Y2NiRh3Ge4 in P-4m2 by DFT (r2SCAN) => number of electrons in occupied 4s states per Ge atom 1.3, occupied Ge 4s band centre relative to EF -9.37 eV, number of electrons in occupied 4p states per Ge atom 2.9, occupied Ge 4p band centre relative to EF -3.65 eV